1. NbSn3Se8 [P-6m2]: PBE+D3(BJ) volume 23 Å³ per atom
2. BaPbTi2O6 [P4/mmm]: hybrid DFT (HSE06) calculated smallest direct gap 3.171 eV
3. Ag2MnSnS4 [I-42m], (001) biaxial strain, ε = +2%: MACE-MPA-0 (machine-learned potential) volume 24 Å³ per atom
4. MnPd [C2/m], under 3 GPa: DFT (PBE) density of states within about 0.4 eV of the Fermi level 0.733 states/eV per atom, largest spin moment on one atom 3.506 μB [expt.: MnPd (P4/mmm) at ambient pressure: ordered moment = 4.4 μB (for Mn, neutron diffraction)]